Formula & Space group & System & Method & Result \\
\hline
strontium nickel copper antimonide (Sr$_2$NiCuSb$_2$) & P-6m2 & (0001) biaxial strain, ε = -1.2% & PBEsol+DMFT & largest lasting moment of a d shell in the paramagnet 0.249 μB; largest instantaneous moment of a d shell 0.929 μB; mass enhancement of the quasiparticles 1.598 \\
Fe2Si & P-3m1 & +1% biaxial strain in the (0001) plane & PBEsol+DMFT & largest lasting moment of a d shell in the paramagnet 2.308 μB; largest instantaneous moment of a d shell 2.578 μB \\
Rb$_2$NbSeCl$_5$ & I4mm & - & PBEsol+DMFT & largest lasting moment of a d shell in the paramagnet 0.000 μB; largest instantaneous moment of a d shell 1.565 μB \\
RuAsP & Pmn2$_1$ & - & PBEsol+DMFT & largest lasting moment of a d shell in the paramagnet 0.000 μB; largest instantaneous moment of a d shell 1.415 μB \\
intermetallic NiPtAl$_2$ & P4/mmm & - & PBEsol+DMFT & largest lasting moment of a d shell in the paramagnet 0.070 μB; largest instantaneous moment of a d shell 0.948 μB; mass enhancement of the quasiparticles 1.131 \\
ScNbP2 & R3m & - & PBEsol+DMFT & largest lasting moment of a d shell in the paramagnet 0.000 μB; largest instantaneous moment of a d shell 1.720 μB; mass enhancement of the quasiparticles 1.036 \\
cesium cobalt sulfide (CsCoS$_2$) & Immm & - & PBEsol+DMFT & largest lasting moment of a d shell in the paramagnet 0.697 μB; largest instantaneous moment of a d shell 1.671 μB; mass enhancement of the quasiparticles 1.679 \\
tungsten iridium nickel silicide (WIrNiSi$_3$) & Pmm2 & - & PBEsol+DMFT & largest lasting moment of a d shell in the paramagnet 0.039 μB; largest instantaneous moment of a d shell 1.030 μB; mass enhancement of the quasiparticles 1.039 \\
intermetallic MgPtNiZn & I-4m2 & - & PBEsol+DMFT & largest lasting moment of a d shell in the paramagnet 0.044 μB; largest instantaneous moment of a d shell 0.902 μB; mass enhancement of the quasiparticles 1.192 \\
intermetallic FePtNi & I4mm & (110) biaxial strain, ε$_∥$ = +2.4%, ε$_⊥$ = 0 & PBEsol+DMFT & largest lasting moment of a d shell in the paramagnet 2.694 μB; largest instantaneous moment of a d shell 2.882 μB \\
iron cobalt antimonide (FeCo$_2$Sb) & I4/mmm & (001) biaxial strain, ε$_∥$ = -1.5%, ε$_⊥$ = 0 & PBEsol+DMFT & largest lasting moment of a d shell in the paramagnet 2.315 μB; largest instantaneous moment of a d shell 2.564 μB \\
NbOsSb & F-43m & - & PBEsol+DMFT & largest lasting moment of a d shell in the paramagnet 0.056 μB; largest instantaneous moment of a d shell 1.672 μB \\
intermetallic Fe$_5$Sn & Cmmm & in the Fe$_5$Ge lattice & PBEsol+DMFT & largest lasting moment of a d shell in the paramagnet 2.150 μB; largest instantaneous moment of a d shell 2.502 μB \\
lanthanum nickel arsenide (LaNiAs) & P6$_3$/mmc & - & PBEsol+DMFT & largest lasting moment of a d shell in the paramagnet 0.045 μB; largest instantaneous moment of a d shell 0.988 μB; mass enhancement of the quasiparticles 1.146 \\
nickel hafnium germanide (Ni$_2$HfGe$_2$) & I4/mmm & - & PBEsol+DMFT & largest lasting moment of a d shell in the paramagnet 0.056 μB; largest instantaneous moment of a d shell 0.967 μB; mass enhancement of the quasiparticles 1.174 \\
zirconium niobium vanadium nitride (Zr$_2$Nb$_2$VN$_5$) & P3m1 & in the Ta$_2$Nb$_2$VN$_5$ lattice & PBEsol+DMFT & largest lasting moment of a d shell in the paramagnet 0.089 μB; largest instantaneous moment of a d shell 1.678 μB; mass enhancement of the quasiparticles 1.059 \\
TaNbWMn & Imm2 & - & PBEsol+DMFT & largest lasting moment of a d shell in the paramagnet 0.362 μB; largest instantaneous moment of a d shell 2.032 μB; mass enhancement of the quasiparticles 1.248 \\
SrIrFeGe2 & F222 & - & PBEsol+DMFT & largest lasting moment of a d shell in the paramagnet 1.212 μB; largest instantaneous moment of a d shell 2.064 μB; mass enhancement of the quasiparticles 2.173 \\
MoVS2Se2 & P3m1 & at 4 GPa & PBEsol+DMFT & largest lasting moment of a d shell in the paramagnet 0.498 μB; largest instantaneous moment of a d shell 1.838 μB; mass enhancement of the quasiparticles 1.440 \\
intermetallic Fe$_7$Ga & I4/mmm & (110) biaxial strain, ε = -1.5% & PBEsol+DMFT & largest lasting moment of a d shell in the paramagnet 2.296 μB; largest instantaneous moment of a d shell 2.599 μB \\
intermetallic RuAu$_3$ & Pm-3m & - & PBEsol+DMFT & largest lasting moment of a d shell in the paramagnet 0.882 μB; largest instantaneous moment of a d shell 1.748 μB; mass enhancement of the quasiparticles 1.593 \\
intermetallic RuCo$_2$Ni$_2$ & R-3m & - & PBEsol+DMFT & largest lasting moment of a d shell in the paramagnet 0.979 μB; largest instantaneous moment of a d shell 1.691 μB; mass enhancement of the quasiparticles 2.327 \\
quaternary Heusler MnCoNiSn & - & - & PBEsol+DMFT & largest lasting moment of a d shell in the paramagnet 3.613 μB; largest instantaneous moment of a d shell 3.748 μB \\
Mg4Sc4CoNi & Cmmm & - & PBEsol+DMFT & largest lasting moment of a d shell in the paramagnet 0.348 μB; largest instantaneous moment of a d shell 1.464 μB; mass enhancement of the quasiparticles 1.212 \\
intermetallic Co$_3$NiFe$_4$ & Im-3m & - & PBEsol+DMFT & largest lasting moment of a d shell in the paramagnet 2.438 μB; largest instantaneous moment of a d shell 2.692 μB \\
indium manganese gallium fluoride (InMnGaF$_6$) & P312 & - & PBEsol+DMFT & largest lasting moment of a d shell in the paramagnet 4.921 μB; largest instantaneous moment of a d shell 4.929 μB \\
LaRh$_2$B$_2$C & I4/mmm & - & PBEsol+DMFT & largest lasting moment of a d shell in the paramagnet 0.057 μB; largest instantaneous moment of a d shell 1.233 μB; mass enhancement of the quasiparticles 1.061 \\
intermetallic ZrTaRu & I4mm & - & PBEsol+DMFT & largest lasting moment of a d shell in the paramagnet 0.060 μB; largest instantaneous moment of a d shell 1.486 μB; mass enhancement of the quasiparticles 1.051 \\
lithium iron oxide (LiFeO$_3$) & R-3 & - & PBEsol+DMFT & largest lasting moment of a d shell in the paramagnet 2.773 μB; largest instantaneous moment of a d shell 3.050 μB \\
calcium vanadium oxide (CaVO$_3$) & R3c & in the CaNbO$_3$ lattice & PBEsol+DMFT & largest lasting moment of a d shell in the paramagnet 0.936 μB; largest instantaneous moment of a d shell 1.559 μB \\
barium strontium ruthenium selenide (Ba$_2$SrRuSe$_6$) & I4/m & - & PBEsol+DMFT & largest lasting moment of a d shell in the paramagnet 0.526 μB; largest instantaneous moment of a d shell 1.422 μB; mass enhancement of the quasiparticles 1.462 \\
zirconium vanadium carbide (ZrV$_3$C$_4$) & Pm-3m & in the TaV$_3$C$_4$ lattice & PBEsol+DMFT & largest lasting moment of a d shell in the paramagnet 0.130 μB; largest instantaneous moment of a d shell 1.730 μB; mass enhancement of the quasiparticles 1.168 \\